Computed values

rev-vdW-DF2 gives subsurface F interstitial at the Al-terminated Al3Ti(110) surface (weakest-bound of 4 F_ads per cell (5.7 nm⁻²) taken to its lowest-energy F_sub site ≤ 2.15 Å deep, the rest remaining F_ads) a largest shift in a host atom's position caused by all fluorine atoms in the cell of 1.22 Å and a substrate distortion energy E_dist per cell from all fluorine atoms combined of 1.29 eV.
rev-vdW-DF2 gives an interstitial F atom beneath the Mo(100) surface (8 F adatoms per cell (10.1 nm⁻²), the most weakly bound one moved to its preferred site between 2.15 and 4.3 Å deep while the rest remain adsorbed) a largest shift in a host atom's position caused by all fluorine atoms in the cell of 0.58 Å and a substrate distortion energy E_dist per cell from all fluorine atoms combined of 2.69 eV.
rev-vdW-DF2 predicts that atomic O on the TiN(100) surface (1.4 oxygen atoms per square nanometre, energetically most favourable site) has a largest atomic displacement in the host lattice of 0.65 Å and a lattice distortion energy of the host of 1.73 eV.
rev-vdW-DF2 gives a subsurface N interstitial in Ti5Si3(0001) (Si/Ti termination) (2 N adatoms per cell (4.2 nm⁻²), the most weakly bound one moved to its preferred site between 2.15 and 4.3 Å deep while the rest remain adsorbed) a largest shift in a host atom's position caused by all nitrogen atoms in the cell of 0.20 Å and a substrate distortion energy E_dist per cell from all nitrogen atoms combined of 0.64 eV.
rev-vdW-DF2 gives F* on Co/Si-terminated CoSi(100) (1.3 fluorine atoms per square nanometre, energetically most favourable site) a largest atomic displacement in the host lattice of 0.15 Å and a lattice distortion energy of the host of 0.11 eV.
rev-vdW-DF2 gives W(100) with N at the transition state for inward diffusion (nitrogen coverage 1.2 nm⁻², connecting the most favorable sites on the surface and at most 2.15 Å beneath it) a largest atomic displacement in the host lattice of 0.48 Å and a lattice distortion energy of the host of 2.28 eV.
rev-vdW-DF2 gives subsurface interstitial P under the Si-terminated hexagonal MoSi2(10-11) surface (P: 1.4 at./nm², strongest-binding site ≤ 2.15 Å deep) (remark: a host atom moved far off its site; metastable, as a structure with a displaced host atom lies over 1 eV lower) a largest atomic displacement in the host lattice of 1.36 Å and a lattice distortion energy of the host of 3.96 eV.
rev-vdW-DF2 predicts that a subsurface O interstitial in CoSi2(110) (Co/Si termination) (4 O adatoms per cell (4.9 nm⁻²), the most weakly bound one moved to its preferred site between 2.15 and 4.3 Å deep while the rest remain adsorbed) has a largest shift in a host atom's position caused by all oxygen atoms in the cell of 0.56 Å and a substrate distortion energy E_dist per cell from all oxygen atoms combined of 1.48 eV.
rev-vdW-DF2 predicts that the transition state for diffusion of B into the Rh(100) surface (1.7 B atoms/nm², between its most stable site on the surface and that up to 2.15 Å deep) has a largest atomic displacement in the host lattice of 1.23 Å and a lattice distortion energy of the host of 1.69 eV.
rev-vdW-DF2 predicts that the transition state for diffusion of F into the Si-terminated tetragonal WSi2(112) surface (the most weakly bound atom of an adsorbed layer of 4.8 F atoms/nm² (4 per cell), with the others left on the surface, between its most stable site on the surface and that up to 2.15 Å deep) (remark: the saddle leads to a state with another adatom moved) has a largest shift in a host atom's position caused by all fluorine atoms in the cell of 2.38 Å and a substrate distortion energy E_dist per cell from all fluorine atoms combined of 3.53 eV.
rev-vdW-DF2 gives the transition state for diffusion of P into the Ni/Si-terminated NiSi(111) surface (axes b < a < c, 1.3 P atoms/nm², between its most stable site on the surface and that up to 2.15 Å deep) (remark: the saddle leads to a state with a displaced host atom) a largest atomic displacement in the host lattice of 1.15 Å and a lattice distortion energy of the host of 2.85 eV.
rev-vdW-DF2 gives atomic N on the Si-terminated C49-TiSi2(021) surface (axes a < c < b, 1.2 N atoms/nm², most stable site) (remark: the real surface would probably be partly covered by its own adatoms) a largest atomic displacement in the host lattice of 0.12 Å and a lattice distortion energy of the host of 0.16 eV.
rev-vdW-DF2 gives the transition state for O penetration into the Si-terminated TaSi2(10-12) surface (O overlayer of areal density 9.8 nm⁻² (10 atoms per cell), most weakly held atom between its optimal sites on the surface and no more than 2.15 Å beneath it, remainder left adsorbed) (remark: a whole plane shifted sideways, so it may depend on the slab's size) a largest shift in a host atom's position caused by all oxygen atoms in the cell of 1.28 Å and a substrate distortion energy E_dist per cell from all oxygen atoms combined of 6.30 eV.
rev-vdW-DF2 predicts that atomic boron on Nb(110) (1.6 boron atoms per square nanometre, energetically most favourable site) has a largest atomic displacement in the host lattice of 0.44 Å and a lattice distortion energy of the host of 0.81 eV.
rev-vdW-DF2 gives Pd(111) with O at the transition state for inward diffusion (5.0×10¹⁴ O atoms/cm² adlayer (3 per cell), weakest-bound atom, others on the surface, between most stable sites at ≤ 2.15 Å and 2.15–4.3 Å depth) a largest shift in a host atom's position caused by all oxygen atoms in the cell of 0.30 Å and a substrate distortion energy E_dist per cell from all oxygen atoms combined of 1.63 eV.
rev-vdW-DF2 gives an interstitial N atom beneath the Ru(10-11) surface (N coverage of 1.5 atoms/nm², most favorable site 2.15 to 4.3 Å beneath the surface) a largest atomic displacement in the host lattice of 0.16 Å and a lattice distortion energy of the host of 0.84 eV.
rev-vdW-DF2 gives the saddle-point geometry for C migrating into the ferromagnetic Co(0001) surface (carbon coverage 2.1 nm⁻², connecting the most favorable sites on the surface and at most 2.15 Å beneath it) a largest atomic displacement in the host lattice of 0.29 Å and a lattice distortion energy of the host of 1.06 eV.
rev-vdW-DF2 predicts that the S adatom on the Si-terminated NbSi2(10-12) surface (1.0 sulfur atoms per square nanometre, energetically most favourable site) has a largest atomic displacement in the host lattice of 0.95 Å and a lattice distortion energy of the host of 0.55 eV.